According to binary-encounter-Bethe (BEB) theory on G0W0 levels//ωB97X-D3(BJ), gaseous GeMe(OMe)3 (name: trimethoxy(methyl)germane) (remark: not checked against measurements) has a total electron-impact ionization cross section Q_ion(12 eV) of 0.459 Å², a total electron-impact ionization cross section Q_ion(15 eV) of 2.03 Å², a total electron-impact ionization cross section Q_ion(20 eV) of 6.39 Å², a total electron-impact ionization cross section Q_ion(30 eV) of 13.1 Å², a total electron-impact ionization cross section Q_ion(50 eV) of 19.0 Å² and a total electron-impact ionization cross section Q_ion(70 eV) of 20.5 Å². At the rev-vdW-DF2 level, Ir(CH2CHCH)_ad on the IrAl(110) facet terminated by both Al and Ir and already bearing Al(CH3) at a surface density of 5.9 nm⁻² (1.02 nm² surface supercell) (remark: this method missed its lab check on clean surfaces; the layer rearranges into a higher form than its reference, and a lower one may exist; an adsorbed state may be short-lived) shows a formation energy relative to Ir(s), CH4(g) and H2(g) of 2.96 eV and an E_ads − E_ads(clean surface), positive if weaker of -0.62 eV. At the PBE0-D3(BJ)//ωB97X-D3(BJ) level, the gas-phase electron-impact dissociative ionization SbH2(NiPr2) + e⁻ → NiPr2⁺ (rearranged) + SbH2 + 2e⁻ (remark: not checked against measurements) shows an E_th (thermochemical, 0 K) of 6.52 eV. At the r2SCAN-D4 on a saddle from the learned potential OrbMol-v2 level, the vapor-phase conversion of TaBr5 and TiCl4 into TaBr4Cl and TiBrCl3 by exchange of ligands (remark: not checked against measurements; DFT didn't confirm this saddle) shows a relative electronic energy of the singlet TS for step 1 of 2 (separated reactants taken as zero) of -15.4 kJ/mol. At the B2GP-PLYP-D3(BJ)//ωB97X-D3(BJ) level, gaseous VH(vinyl)3 (name: hydridotrivinylvanadium) (remark: not checked against measurements) shows an IE_v of 6.53 eV, an adiabatic ionization potential with rearrangement of the cation of 4.30 eV, an electron affinity at the fixed neutral geometry of 0.36 eV, an adiabatic electron affinity EA_ad (anion undergoes rearrangement) of 1.78 eV and a VDE of the anion after isomerisation of 2.32 eV. According to HSE06 on r2SCAN geometries, Ga-site Sn at a full basal ⟨a⟩ screw dislocation in gallium nitride (GaN) (P63mc, hexagonal) (Burgers vector 1/3⟨11-20⟩, line along ⟨11-20⟩, core structure: shuffle set, in the middle of a six-membered ring, one defect per 12.7 Å of line) (remark: the same calculation in r2SCAN missed its lab check in Si) has a defect–dislocation binding energy at E_F = E_V + 0.16 eV, positive for attraction of 0.53 eV and a defect–dislocation binding energy at E_F = E_V + 2.98 eV, positive for attraction of 0.53 eV. According to r2SCAN with semicore states, an O atom (bonded to 3 Ga at 1.85 to 1.86 Å) in Ga2O3 with an amorphous structure (melt-quench model no. 7, without defects) (remark: such values missed their lab check; a learned potential made the glass) has an electric quadrupole coupling constant C_Q of the O-17 nucleus of 3.68 MHz. At the DFT-HSE06 level, Bi-for-Mo substitution in a freestanding 2H-phase MoTe2 monolayer (remark: such values missed their lab check) shows a (+1/0) CTL above the VBM of 0.22 eV, a (+1/0) CTL below the CBM of 1.35 eV, an ε(+1/0) − E_vac of -5.00 eV, a (0/−1) CTL above the VBM of 0.81 eV, a (0/−1) CTL below the CBM of 0.76 eV and an ε(0/-1) − E_vac of -4.41 eV. At the DFT-HSE06 level, substitutional vanadium on the Si site adjacent to F in an interstitial position in 4H-SiC (4H polytype, charge +1, spin 1/2, on the quasi-cubic site of Si, about C1 symmetry, nucleus: F with 1 C at 1.44 Å and 1 V at 1.85 Å, part of the defect, 1.85 Å from the atom with the most spin) shows a Voronoi atomic spin population ρ of 0.017 electrons and a spin-up minus spin-down p occupation in the atom's PAW sphere of 0.001 electrons. According to PBEsol on HSE06 geometries, Sc on Hf's site in HfZrO4 (Pc) (polar orthorhombic phase, Hf and Zr in alternate (001) planes, charge +1, spin 1, about C1 symmetry, nucleus: Hf with 7 O at 2.02 to 2.25 Å, 2.25 Å from the atom with the most spin) (remark: a lower, rearranged state exists; the isotropic part lacks core polarization) has an isotropic hyperfine coupling constant of ¹⁷⁷Hf of -6.66 MHz and an axial part (A∥ − A_iso)/2 of the ¹⁷⁷Hf hyperfine tensor of 0.22 MHz. At the r2SCAN+rVV10//rev-vdW-DF2 level, Mo(CH2CHCH2)4* + H* → Mo(CH2CHCH2)3* + CH3CHCH2* over Mo(110) at an H precoverage of 11.4 per nm² (1.75 nm² surface supercell) (remark: the same calculation in rev-vdW-DF2 missed its lab check on clean surfaces' barriers; the barrier may be too high, as the path starts above the reactants' lowest state; an earlier saddle may be higher; the clean surface's cell may differ in width; the clean surface's value is doubtful) shows an E_TS(covered) − E_TS(clean), both relative to the gas phase of 1.73 eV. According to RPBE on r2SCAN geometries, vacancy-assisted Si migration in Sc-Al compound ScAl (Pm-3m, cubic) (substitutional on the Al site, paired with V_Al) (remark: not checked against measurements) has a vacancy–solute binding energy, positive for attraction of 0.27 eV.